DFT results

Task: estimate the r²SCAN result for In substituting for Au (site 1 of 3) in Y4Au3Al in Pmm2 (1 in 12).
Answer: unit cell dimension a 3.796 Å, b 4.572 Å, c-axis length 11.21 Å, mean dopant-site bond length (CN = 9) 3.132 Å and volumetric strain based on volume per atom 0.942 %

Q: What does r²SCAN give for P at the C position (P_C) (site 3 of 3) in Ti₃VAl₂C₂ in P3̄m1 (25% P)?
A: The unit cell dimension a is 3.059 Å, the c-axis length is 27.54 Å, the mean dopant-site bond length (CN = 6) is 2.349 Å and the volumetric strain based on volume per atom is 4.965 %.